DFT results

amorphous gallium zinc oxide with an atomic Ga:Zn ratio of 2:1, Ga atom (with a share of the trapped electrons; neighbours O at 1.88, 1.88 and 1.89 Å; nearest metal Ga at 2.39 Å; 1.35 Å from the defect) at an O vacancy (charge 0; the missing O was bonded to 3 Ga; nearest metals Ga at 1.4 Å, Ga at 1.9 Å, Ga at 2.7 Å, Zn at 3.2 Å and Ga at 3.5 Å) / DFT (r2SCAN) (remark: not checked against measurements; a learned potential made the glass; with the core hole its sign may differ) / initial-state chemical shift of the Ga 1s binding energy from its mean in the defect-free film -0.27 eV / Ga 1s binding energy shift in the initial-state approximation, relative to the same atom without the defect -0.54 eV
Q³ α-cristobalite SiO2(101) surface (4.9 SiOH nm⁻²), band of the torsion of OH bonded to Si (one mode per cell) at the reacting site before the step O-HfI3* + H → O-HfI2* + HI (earlier: HfI4 binds at O-H and loses I as HI), in-plane cell area of 1.6 nm² / DFT-PBEsol (remark: not checked against measurements; rough, from few k-points) / infrared intensity per cell, sum of the two in-plane polarizations 81 km/mol
gas-phase dissociative ionization e⁻ + Pt(CO)2(PMe3) → Pt(CO)2 + PMe3⁺ + 2 e⁻ / B2GP-PLYP-D3(BJ)//ωB97X-D3(BJ) (remark: not checked against measurements) / 0 K thermochemical threshold energy 9.24 eV
amorphous gallium zinc oxide with an atomic Ga:Zn ratio of 5:1, Ga atom (bonded to 4 O; 3.19 Å from the defect) at an O vacancy (charge 0; the missing O was bonded to 3 Ga; nearest metals Ga at 1.6 Å, Ga at 1.7 Å, Ga at 2.3 Å, Ga at 3.2 Å and Ga at 3.3 Å) / LAK on r2SCAN geometries (remark: such values missed their lab check; a learned potential made the glass; includes a lasting rearrangement of the glass) / quadrupole interaction constant C_Q of the ⁷¹Ga nucleus -12.1 MHz